Calculated properties

Crystal	System	Method	Remark	¹⁷O QCC (C_Q) [MHz]
InGaZnO$_4$ in a low-density amorphous state at 5.24 g/cm³	O atom (bonded to 2 In and 1 Ga at 1.83 to 2.18 Å), non-defective cell, melt-quench realization 5	r2SCAN with semicore states	such values missed their lab check; a learned potential made the glass	5.75